Pt4NiPd3Ge4 [I-42m]
functional: PET-OMat-S (machine-learned potential)
energy of formation: -0.38 eV/atom